DFT results

1. As-site-doped AlAs (F-43m) with 6.8×10²⁰ Si atoms per cm³ (3.12% of that sublattice), neutral dopants in a periodic supercell, undoped r2SCAN lattice parameters, without SOC: r2SCAN meta-GGA (remark: not checked against measurements) doped-to-undoped band velocity ratio at the Fermi surface, corrected for supercell band folding 1, unfolded spectral weight at the Fermi level 70 %, Si-derived fraction of the band at the Fermi level E$_F$ 12 %, pre-doping band weight on the replaced atom at E$_F$ 2.6 %
2. InN (space group P63mc) doped with 2.0×10²¹ cm⁻³ O (6.25% of the N sublattice), neutral dopants in a periodic supercell, undoped r2SCAN lattice parameters, without SOC: r2SCAN meta-GGA (remark: not checked against measurements) doped-to-undoped band velocity ratio at the Fermi surface, corrected for supercell band folding 1, unfolded spectral weight at the Fermi level 94 %, O-derived fraction of the band at the Fermi level E$_F$ 4.7 %, pre-doping band weight on the replaced atom at E$_F$ 3.7 %
3. Te-site-doped CdTe (F-43m) with 9.0×10²⁰ As atoms per cm³ (6.25% of that sublattice), periodic dopant array, charge state q = 0, cell fixed to the undoped r2SCAN+rVV10 lattice, no SOC: LAK on r2SCAN geometries (remark: not checked against measurements) doped-to-undoped band velocity ratio at the Fermi surface, corrected for supercell band folding 1.01, unfolded spectral weight at the Fermi level 80 %, As-derived fraction of the band at the Fermi level E$_F$ 12 %, pre-doping band weight on the replaced atom at E$_F$ 5.2 %
4. substitutionally Cl-doped MgZnO$_2$ (Pmc21), Cl_O on 1.56% of the O sites, 6.6×10²⁰ cm⁻³, ordered alloy, periodic array of neutral dopants, site beside 2 Mg and 2 Zn, at the undoped r2SCAN lattice, site symmetry m, no spin-orbit coupling: TASK on r2SCAN geometries (remark: not checked against measurements; another form is close in energy, and other methods may prefer it) doped-to-undoped band velocity ratio at the Fermi surface, corrected for supercell band folding 0.99, unfolded spectral weight at the Fermi level 98 %, Cl-derived fraction of the band at the Fermi level E$_F$ 0.8 %, pre-doping band weight on the replaced atom at E$_F$ 1.0 %
5. In$_2$O$_3$ (cubic, Ia-3) with a substitutional Hf content of 4.8×10²⁰/cm³ (1.56% of In lattice sites), periodic neutral impurity centers of point group 2, first coordination shell of 6 O, pristine r2SCAN lattice vectors, non-SOC calculation: r2SCAN meta-GGA (remark: not checked against measurements; another form is close in energy, and other methods may prefer it) doped-to-undoped band velocity ratio at the Fermi surface, corrected for supercell band folding 0.99, unfolded spectral weight at the Fermi level 99 %, Hf-derived fraction of the band at the Fermi level E$_F$ 0.3 %, pre-doping band weight on the replaced atom at E$_F$ 0.9 %
6. R3m γ-InSe with 2% As_Se (As concentration 3.4×10²⁰ cm⁻³), bulk layered host, neutral dopants in periodic supercell geometry at the site neighboring 3 In (bottom half of the layer in z), lattice held at undoped r2SCAN+rVV10 values, site sym. 3m, w/o SOC: LAK on r2SCAN+rVV10 geometries (remark: not checked against measurements; another form is close in energy, and other methods may prefer it; the mass is rough, as the band is strongly mixed) doped-to-undoped band velocity ratio at the Fermi surface, corrected for supercell band folding 0.97
7. Ga-site-doped GaP (F-43m) with 7.7×10²⁰ B atoms per cm³ (3.12% of that sublattice), neutral dopants in a periodic supercell, undoped r2SCAN lattice parameters, without SOC: r2SCAN meta-GGA (remark: not checked against measurements) folding-corrected conduction band slope dE/dk relative to the undoped band's, at the energy one electron per dopant would fill up to 0.95, unfolded conduction-band spectral weight at the Fermi level expected for one electron per dopant 83 %, contribution of boron orbitals to the conduction band at the hypothetical Fermi surface for one electron per dopant 3.0 %, host CB weight on the substitution site before doping (at E$_F$ for one electron per dopant) 1.9 %
8. α-Ga2O3 (R-3c) with Sn on 1.56% of the Ga sites (6.5×10²⁰ cm⁻³), periodic array of neutral dopants, at the undoped r2SCAN lattice, no spin-orbit coupling: TASK on r2SCAN geometries (remark: not checked against measurements) doped-to-undoped band velocity ratio at the Fermi surface, corrected for supercell band folding 0.98, unfolded spectral weight at the Fermi level 93 %, Sn-derived fraction of the band at the Fermi level E$_F$ 4.7 %, pre-doping band weight on the replaced atom at E$_F$ 0.9 %
9. GaAs (F-43m) with Mn on 3.12% of the Ga sites (6.9×10²⁰ cm⁻³), periodic array of neutral dopants, at the undoped r2SCAN lattice, site symmetry -43m, no spin-orbit coupling: LAK on r2SCAN geometries (remark: not checked against measurements; the mass is rough, as the band is strongly mixed) doped-to-undoped band velocity ratio at the Fermi surface, corrected for supercell band folding 0.94
10. BAs (F-43m) with S on 1.56% of the As sites (5.7×10²⁰ cm⁻³), periodic array of neutral dopants, at the undoped r2SCAN lattice, no spin-orbit coupling: TASK on r2SCAN geometries (remark: not checked against measurements) doped-to-undoped band velocity ratio at the Fermi surface, corrected for supercell band folding 0.94, unfolded spectral weight at the Fermi level 84 %, S-derived fraction of the band at the Fermi level E$_F$ 6.1 %, pre-doping band weight on the replaced atom at E$_F$ 0.9 %
11. InN (P63mc) with C on 1.39% of the In sites (4.5×10²⁰ cm⁻³), periodic array of neutral dopants, at the undoped r2SCAN lattice, site symmetry m, no spin-orbit coupling: r2SCAN meta-GGA (remark: not checked against measurements) doped-to-undoped band velocity ratio at the Fermi surface, corrected for supercell band folding 0.97, unfolded spectral weight at the Fermi level 92 %, C-derived fraction of the band at the Fermi level E$_F$ 0.4 %, pre-doping band weight on the replaced atom at E$_F$ 0.6 %
12. heavily doped InGaZnO$_4$ (R3m) in which 1.4×10²¹ antimony atoms per cm³ replace 11.1% of the zinc atoms, Ga and Zn ordered into separate layers, periodic C$_{1h}$ impurity centers in the neutral charge state, lattice vectors from r2SCAN before doping, SOC off: TASK on r2SCAN geometries (remark: not checked against measurements; another form is close in energy, and other methods may prefer it) doped-to-undoped band velocity ratio at the Fermi surface, corrected for supercell band folding 0.91, unfolded spectral weight at the Fermi level 83 %, Sb-derived fraction of the band at the Fermi level E$_F$ 3.7 %, pre-doping band weight on the replaced atom at E$_F$ 0.8 %
13. InGaZnO$_4$ (space group R3m) with 6.25% La substitution on the Ga sublattice (7.7×10²⁰ cm⁻³), host crystal with unmixed Ga and Zn layers at its undoped r2SCAN lattice constants, regularly spaced neutral dopants, without spin-orbit effects: LAK on r2SCAN geometries (remark: not checked against measurements) folding-corrected conduction band slope dE/dk relative to the undoped band's, at the energy one electron per dopant would fill up to 0.98, unfolded conduction-band spectral weight at the Fermi level expected for one electron per dopant 95 %, contribution of lanthanum orbitals to the conduction band at the hypothetical Fermi surface for one electron per dopant 0.9 %, host CB weight on the substitution site before doping (at E$_F$ for one electron per dopant) 1.0 %
14. Cl-doped 2H-WSe$_2$ (P63/mmc, 6.25% of Se sites substituted, 2.0×10²¹ cm⁻³), layered bulk, periodic dopants (q = 0), undoped r2SCAN+rVV10 cell, w/o SOC: r2SCAN on r2SCAN+rVV10 geometries (remark: not checked against measurements; the mass is rough, as the band is strongly mixed) doped-to-undoped band velocity ratio at the Fermi surface, corrected for supercell band folding 0.88
15. heavily O-doped 4H-SiC (P6_3mc) with 6.25% substitution on the Si sublattice (3.0×10²¹ cm⁻³), neutral impurity under periodic boundary conditions, cubic-like (k) site surrounded by 4 C, site-symmetry group m (C$_s$), cell held at the undoped r2SCAN lattice, without spin-orbit coupling: HSE06 on r2SCAN geometries (remark: not checked against measurements; the structure may be peculiar to so small a cell; another form is close in energy, and other methods may prefer it) folding-corrected conduction band slope dE/dk relative to the undoped band's, at the energy one electron per dopant would fill up to 0.65, unfolded conduction-band spectral weight at the Fermi level expected for one electron per dopant 71 %, contribution of oxygen orbitals to the conduction band at the hypothetical Fermi surface for one electron per dopant 4.0 %, host CB weight on the substitution site before doping (at E$_F$ for one electron per dopant) 4.6 %
16. GaN (space group P63mc) doped with 2.7×10²¹ cm⁻³ Y (6.25% of the Ga sublattice), neutral dopants in a periodic supercell, undoped r2SCAN lattice parameters, without SOC: HSE06 on r2SCAN geometries (remark: not checked against measurements) folding-corrected conduction band slope dE/dk relative to the undoped band's, at the energy one electron per dopant would fill up to 0.97, unfolded conduction-band spectral weight at the Fermi level expected for one electron per dopant 88 %, contribution of yttrium orbitals to the conduction band at the hypothetical Fermi surface for one electron per dopant 3.7 %, host CB weight on the substitution site before doping (at E$_F$ for one electron per dopant) 2.1 %
17. MgZnO$_2$ (Pmc21) with 6.25% of the Zn sites occupied by W (1.3×10²¹ cm⁻³), ordered alloy, periodic array of neutral dopants, at the undoped r2SCAN lattice, site symmetry 1, no spin-orbit coupling: LAK on r2SCAN geometries (remark: not checked against measurements; another form is close in energy, and other methods may prefer it) folding-corrected conduction band slope dE/dk relative to the undoped band's, at the energy one electron per dopant would fill up to 0.81, unfolded conduction-band spectral weight at the Fermi level expected for one electron per dopant 74 %, contribution of tungsten orbitals to the conduction band at the hypothetical Fermi surface for one electron per dopant 16 %, host CB weight on the substitution site before doping (at E$_F$ for one electron per dopant) 2.0 %
18. O-doped 2H-MoTe$_2$ (P63/mmc, 6.25% of Te sites substituted, 1.6×10²¹ cm⁻³), layered bulk, periodic dopants (q = 0), undoped r2SCAN+rVV10 cell, w/o SOC: HSE06 on r2SCAN+rVV10 geometries (remark: not checked against measurements) folding-corrected conduction band slope dE/dk relative to the undoped band's, at the energy one electron per dopant would fill up to 0.68, unfolded conduction-band spectral weight at the Fermi level expected for one electron per dopant 70 %, contribution of oxygen orbitals to the conduction band at the hypothetical Fermi surface for one electron per dopant 1.4 %, host CB weight on the substitution site before doping (at E$_F$ for one electron per dopant) 1.4 %
19. 2H-MoTe2 (P63/mmc) with S on 2.08% of the Te sites (5.4×10²⁰ cm⁻³), bulk layered crystal, periodic array of neutral dopants, at the undoped r2SCAN+rVV10 lattice, no spin-orbit coupling: LAK on r2SCAN+rVV10 geometries (remark: not checked against measurements) folding-corrected conduction band slope dE/dk relative to the undoped band's, at the energy one electron per dopant would fill up to 0.98, unfolded conduction-band spectral weight at the Fermi level expected for one electron per dopant 93 %, contribution of sulfur orbitals to the conduction band at the hypothetical Fermi surface for one electron per dopant 0.4 %, host CB weight on the substitution site before doping (at E$_F$ for one electron per dopant) 0.5 %
20. cubic BN (F-43m) with C/(C+N) = 3.12% (2.7×10²¹ cm⁻³), non-SOC calculation, ordered array of charge-neutral dopants, undoped r2SCAN cell parameters, dopant point group -43m: r2SCAN meta-GGA (remark: not checked against measurements; another form is close in energy, and other methods may prefer it) doped-to-undoped band velocity ratio at the Fermi surface, corrected for supercell band folding 0.93, unfolded spectral weight at the Fermi level 72 %, C-derived fraction of the band at the Fermi level E$_F$ 14 %, pre-doping band weight on the replaced atom at E$_F$ 2.6 %
21. BAs:Se (F-43m, [Se] = 2.3×10²¹ cm⁻³, 6.25% of the As sublattice), neutral dopants in a periodic supercell, undoped r2SCAN lattice parameters, without SOC: LAK on r2SCAN geometries (remark: not checked against measurements) doped-to-undoped band velocity ratio at the Fermi surface, corrected for supercell band folding 0.97, unfolded spectral weight at the Fermi level 89 %, Se-derived fraction of the band at the Fermi level E$_F$ 9.0 %, pre-doping band weight on the replaced atom at E$_F$ 3.5 %